| Formula | Case | Method | Remark | Result |
|---|---|---|---|---|
| near-interfacial O_i defect in a SiO2/Si3N4 stack | on the a-SiO2 side, 5.5 Å from interface 1, bonds to Si: 2 at charge 0, 2 at charge -2 | HSE06 | one site in one model; the defect moves or rebonds away from this site | net spin moment (charge state 0) 0.00 μB; length of the O atom's shortest bond, to Si (charge state 0) 1.612 Å; intrinsic atomic orbital (IAO) charge of the O atom (charge state 0) -0.91 e |
| V_O near the interfaces of SiO2 on the two polar faces of 4H-SiC | 3.4 Å into the a-SiO2 from interface 1, (0001) Si face of 4H-SiC in contact with SiO2, bonded to 2 Si | HSE06 | one site in one model | net spin moment (charge state 0) 0.00 μB; shortest distance across the vacancy, Si-Si (charge state 0) 2.56 Å |
| missing O atom near the interface of an Al2O3 film on GaN(0001) | 3.8 Å inside the a-Al2O3 layer, measured from interface 2 with the N-face (000-1) of GaN, site bonded to 4 Al atoms | HSE06 | one site in one model | net spin moment (charge state +1) 1 μB; shortest distance across the vacancy, Al-Al (charge state +1) 2.97 Å; largest Hirshfeld spin of one atom, on Al (charge state +1) 0.22 μB |
| interstitial H near the interface of amorphous HfO2 on monolayer WS2 | 0.4 Å into the monolayer WS2 from interface 2, bonded to 1 O at charge +1, bonded to 1 Hf at charge -1 | HSE06+D3(BJ) | one site in one model | net spin moment (charge state +1) 0.00 μB; length of the H atom's shortest bond, to O (charge state +1) 0.961 Å; intrinsic atomic orbital (IAO) charge of the H atom (charge state +1) 0.36 e |